Simulation summary

According to DFT-PBEsol, Hf at the bcc Mo Σ3(110) twist grain boundary (Γ = 1/0.84 atoms/nm²) (remark: the same calculation in r2SCAN missed its lab check) has a segregation energy at the most stable site, relative to a substitutional site in bulk Mo (negative = favorable segregation) of 0.06 eV.